DFT results

Crystal & Case & Functional & Remark & Result \\
\hline
amorphous SiO$_2$ with 2.1 OSiMe3/nm² and 2.1 OH/nm² & band of the symmetric C-H stretch of CH3 bonded to Si (9 modes per cell), in-plane cell area of 1.5 nm² & DFT (PBEsol) & not checked against measurements; one small patch, and a learned potential made the glass & IR intensity per cell from the dynamic dipole normal to the surface 10 km/mol \\
clean 2×1-reconstructed Si(001) surface & band of the Ge-H stretch of GeH bonded to three Si (one mode per cell) at the reacting site after the step SiH3CH3(g) → SiH2CH3* + H* (at neighbouring atoms of two dimers in one row (bare Ge and bare Ge)), in-plane cell area of 2.4 nm² & DFT (PBEsol) & not checked against measurements; the product may have lower forms; rough, from few k-points & sum of the two in-plane components of the infrared intensity per cell 63 km/mol \\